Task: estimate the HISS result for trigonal Ca₄Sr₂Ba (P3m1).
Answer: DOS within ~0.4 eV of EF 0.997 states/eV per atom